C8 Hf2 Lu6 W1 in P3̄1m by r²SCAN => ρ 11.56 g/cm3, decomposition energy (negative if stable) 75 meV/atom, E_coh per atom 6.89 eV atom⁻¹, total DOS at the Fermi energy 0.40 per eV per atom
Ca15Mg6Sb4As2S12 in P3 by r2SCAN+rVV10 => ρ 2.99 g/cm3, decomposition energy (negative if stable) 133 meV/atom, E_coh per atom 4.29 eV atom⁻¹
Ac2 Ba1 Ge1 Se2 in Pmmn by r2SCAN+rVV10 => ρ 6.65 g/cm3, decomposition energy (negative if stable) 19 meV/atom, E_coh per atom 5.10 eV atom⁻¹, total DOS at the Fermi energy 0.07 per eV per atom
Al6 Ga5 Li11 Mg2 O24 in P1 by r²SCAN => ρ 3.36 g/cm3, decomposition energy (negative if stable) 26 meV/atom, E_coh per atom 5.23 eV atom⁻¹
barium bismuth oxide in P1̄ by r²SCAN => ρ 7.70 g/cm3, decomposition energy (negative if stable) 72 meV/atom, E_coh per atom 4.49 eV atom⁻¹ [observed: BaBiO3 (orthorhombic): density 7.88 g/cm³]
Be1 Ge1 K2 Te4 in I4̄2m by r2SCAN+rVV10 => ρ 4.59 g/cm3, decomposition energy (negative if stable) 14 meV/atom, E_coh per atom 3.13 eV atom⁻¹
Cu3 I1 Sn4 in P3̄m1 by r2SCAN+rVV10 => ρ 7.19 g/cm3, E_coh per atom 3.39 eV atom⁻¹, total DOS at the Fermi energy 0.425 per eV per atom
lanthanum sesquioxide in Pnma by r²SCAN => ρ 6.80 g/cm3, E_coh per atom 6.86 eV atom⁻¹ [observed: La2O3 (P-3m1): density 6.51 g/cm³ (theoretical full density), cohesive energy 7.052 eV per atom (heats of formation)]
Al1 Fe13 in P4/mmm by r²SCAN => ρ 7.52 g/cm3, decomposition energy (negative if stable) 24 meV/atom, E_coh per atom 4.62 eV atom⁻¹, total DOS at the Fermi energy 0.66 per eV per atom
K3NbTeS3 in P1 by r2SCAN+rVV10 => ρ 2.88 g/cm3, decomposition energy (negative if stable) 40 meV/atom, E_coh per atom 3.97 eV atom⁻¹
Fe6 O48 Rb6 Si17 Sn1 in P1 by r2SCAN+U => ρ 3.10 g/cm3, decomposition energy (negative if stable) 27 meV/atom
In4S3Cl3 in P-31m by r2SCAN+rVV10 => ρ 4.11 g/cm3, decomposition energy (negative if stable) 21 meV/atom, E_coh per atom 3.36 eV atom⁻¹
Ti5VC3 in C2/m by r²SCAN => ρ 4.72 g/cm3, decomposition energy (negative if stable) 58 meV/atom, E_coh per atom 6.36 eV atom⁻¹, total DOS at the Fermi energy 0.57 per eV per atom
Ca5Te3 in P4/nmm by r2SCAN+rVV10 => ρ 3.42 g/cm3, decomposition energy (negative if stable) 46 meV/atom, E_coh per atom 3.72 eV atom⁻¹, total DOS at the Fermi energy 0.15 per eV per atom
Ta2CSe in P-3m1 by r²SCAN => ρ 11.56 g/cm3, decomposition energy (negative if stable) 27 meV/atom, E_coh per atom 7.31 eV atom⁻¹, total DOS at the Fermi energy 0.19 per eV per atom
K2AgP in Cmcm by r2SCAN+rVV10 => ρ 3.29 g/cm3, decomposition energy (negative if stable) -45 meV/atom, E_coh per atom 2.58 eV atom⁻¹
Hf1 Lu3 O12 V4 in P2₁/m by r²SCAN => ρ 8.20 g/cm3, decomposition energy (negative if stable) 65 meV/atom, E_coh per atom 6.80 eV atom⁻¹, total DOS at the Fermi energy 0.19 per eV per atom
Wadsley–Roth Nb₉VO₂₅ by r²SCAN => ρ 4.49 g/cm3, decomposition energy (negative if stable) -8 meV/atom, E_coh per atom 6.68 eV atom⁻¹
Ag2ZnSiS4 in I-4 by r2SCAN+rVV10 => ρ 4.44 g/cm3, decomposition energy (negative if stable) -13 meV/atom, E_coh per atom 3.75 eV atom⁻¹ [observed: Ag2ZnSiS4 (monoclinic, Pc): density 4.366 g/cm³ (calculated from X-ray cell)]
La1 O6 Rb1 Th1 Ti1 in P4/nmm by r²SCAN => ρ 6.55 g/cm3, decomposition energy (negative if stable) 31 meV/atom, E_coh per atom 6.73 eV atom⁻¹
C8 Nb9 in P6₃/mcm by r²SCAN => ρ 7.65 g/cm3, E_coh per atom 7.64 eV atom⁻¹, total DOS at the Fermi energy 0.357 per eV per atom
Y2Mg11Si in P4/nmm by GGA-PBEsol => ρ 2.46 g/cm3, decomposition energy (negative if stable) 72 meV/atom, total DOS at the Fermi energy 0.57 per eV per atom
N2 Sc1 Ta1 in P6₃/mmc by r²SCAN => ρ 9.84 g/cm3, decomposition energy (negative if stable) -77 meV/atom, E_coh per atom 7.23 eV atom⁻¹, total DOS at the Fermi energy 0.01 per eV per atom
Cl1 F3 W1 in Immm by r²SCAN => ρ 5.25 g/cm3, decomposition energy (negative if stable) 148 meV/atom, E_coh per atom 4.51 eV atom⁻¹